We ran HSE on a neutral Mo vacancy (site 2 of 2) in Nb2Mo3N5 (P-6m2) (40-atom cell) and found that its density of states N(E) averaged over approximately EF ± 0.4 eV is 0.288 states/eV per atom.
When CoNi2 (I41/amd) is calculated with r²SCAN, the lattice parameter a is 3.523 Å, the unit-cell edge length c is 20.50 Å, the mass density is 9.203 g/cm3, the mean nearest-neighbour distance is 2.429 Å and the shortest interatomic distance is 2.407 Å.